Computed values

At the PBE0 level, HfSnTeSSe<sub>2</sub> (space group P1, No. 1) (remark: doubtful: it includes the strain energy of another functional's geometry) shows an E<sub>mix</sub> (ref. HfSnS<sub>2</sub>Se<sub>2</sub> and HfSnTe<sub>2</sub>Se<sub>2</sub>, both C2) of 3.024 meV/atom.